When Zn8Au3Ag2 (C2/m) is calculated with DFT-r2SCAN, the interband ε2 at 3 eV is 9.9 and the interband ε2 at 5 eV is 3.2.